When a (001) slab of LaYGe3 in #63 (t_film = 8.0 Å) is calculated with HISS, the calculated Eg is 0.0 eV.

We ran HSE06 on a (100) slab of HfNiGe2 in #129 (t_film = 3.8 Å) and found that its calculated Eg is 0.0 eV.